With r²SCAN+U, we obtain for triclinic F5Fe3O (space group #1) an electron effective mass for density of states calculations of 13 m_0, a 300 K effective density of conduction-band states N_C of 1.2e+21 per cm³, an energy of the next same-spin conduction band above the lowest conduction band of 0.10 eV, an absolute energy difference between the majority- and minority-spin conduction band edges of 0.63 eV, a hole density-of-states effective mass of 19 m_0 and an effective density of states at the valence band edge at 300 K of 2e+21 per cm³.
Calculations on orthorhombic Ga2O5Sr2 (space group #61) with r2SCAN meta-GGA yield an electron effective mass for density of states calculations of 0.37 m_0, a 300 K effective density of conduction-band states N_C of 5.6e+18 per cm³, a gap to the next-higher conduction band of 1.32 eV, an effective mass of holes of 5.9 m_0, a hole density-of-states effective mass of 8.2 m_0 and an effective density of states at the valence band edge at 300 K of 5.9e+20 per cm³.
Calculations on triclinic Mn3O24P6Sn (space group #1) with r²SCAN+U yield an electron effective mass for density of states calculations of 11 m_0, a 300 K effective density of conduction-band states N_C of 9e+20 per cm³, an energy of the next same-spin conduction band above the lowest conduction band of 0.01 eV, an effective mass of holes of 29 m_0, a hole density-of-states effective mass of 14 m_0 and an effective density of states at the valence band edge at 300 K of 1.3e+21 per cm³.
Calculations on GdPuO4 (space group I41/amd) with r2SCAN meta-GGA yield an electron effective mass for density of states calculations of 2.1 m_0, a 300 K effective density of conduction-band states N_C of 7.8e+19 per cm³, an energy of the next same-spin conduction band above the lowest conduction band of 0.08 eV, an absolute energy difference between the majority- and minority-spin conduction band edges of 1.35 eV, an effective mass of holes of 1.3 m_0 and a hole density-of-states effective mass of 0.81 m_0.
With r²SCAN+U+rVV10, we obtain for triclinic Cl7Mo2O2Tl (space group #2) an electron effective mass for density of states calculations of 15 m_0, a 300 K effective density of conduction-band states N_C of 1.5e+21 per cm³, an energy of the next same-spin conduction band above the lowest conduction band of 0.13 eV, an effective mass of holes of 5.6 m_0, a hole density-of-states effective mass of 7.6 m_0 and an effective density of states at the valence band edge at 300 K of 5.2e+20 per cm³.
Calculations on C15H11IO2S (space group P-1) with r²SCAN+rVV10 yield an electron effective mass for density of states calculations of 3.7 m_0, a 300 K effective density of conduction-band states N_C of 1.8e+20 per cm³, a gap to the next-higher conduction band of 0.17 eV, an effective mass of holes of 3.8 m_0, a hole density-of-states effective mass of 5.6 m_0 and an effective density of states at the valence band edge at 300 K of 3.4e+20 per cm³.
With r²SCAN+rVV10, we obtain for CsAg3Se2 (space group P-3m1) an electron effective mass for density of states calculations of 0.66 m_0, a 300 K effective density of conduction-band states N_C of 1.4e+19 per cm³, a gap to the next-higher conduction band of 0.17 eV, an effective mass of holes of 0.67 m_0, a hole density-of-states effective mass of 1.1 m_0 and an effective density of states at the valence band edge at 300 K of 2.8e+19 per cm³.
With r2SCAN meta-GGA, we obtain for monoclinic AsCr2S6Tl2 (space group #12) an electron effective mass for density of states calculations of 4.4 m_0, a 300 K effective density of conduction-band states N_C of 2.3e+20 per cm³, an energy of the next same-spin conduction band above the lowest conduction band of 0.72 eV, an effective mass of holes of 1.1 m_0, a hole density-of-states effective mass of 3.6 m_0 and an effective density of states at the valence band edge at 300 K of 1.7e+20 per cm³.
With r²SCAN+U, we obtain for KIn2WF8 (space group C2/m) an electron effective mass for density of states calculations of 2.8 m_0, a 300 K effective density of conduction-band states N_C of 1.2e+20 per cm³, an energy of the next same-spin conduction band above the lowest conduction band of 0.73 eV, an effective mass of holes of 1.0 m_0, a hole density-of-states effective mass of 7.1 m_0 and an effective density of states at the valence band edge at 300 K of 4.7e+20 per cm³.
With r²SCAN+rVV10, we obtain for C6H8ClNO3 (space group P21/c) an electron effective mass for density of states calculations of 13 m_0, a 300 K effective density of conduction-band states N_C of 1.2e+21 per cm³, a gap to the next-higher conduction band of 0.00 eV, an effective mass of holes of 27 m_0, a hole density-of-states effective mass of 18 m_0 and an effective density of states at the valence band edge at 300 K of 1.8e+21 per cm³.
Calculations on rhombohedral AlFe3Li4O8 (space group #166) with r²SCAN+U yield an electron effective mass for density of states calculations of 9.2 m_0, a 300 K effective density of conduction-band states N_C of 7e+20 per cm³, an energy of the next same-spin conduction band above the lowest conduction band of 0.00 eV, an effective mass of holes of 3.5 m_0, a hole density-of-states effective mass of 7.7 m_0 and an effective density of states at the valence band edge at 300 K of 5.4e+20 per cm³.
With r2SCAN meta-GGA, we obtain for Ca2PbF8 (space group C2/m) an electron effective mass for density of states calculations of 1.0 m_0, a 300 K effective density of conduction-band states N_C of 2.6e+19 per cm³, an effective mass of holes of 9.0 m_0, a hole density-of-states effective mass of 18 m_0, an effective density of states at the valence band edge at 300 K of 1.9e+21 per cm³ and an E(VB) − E(VB−1) of 0.00 eV.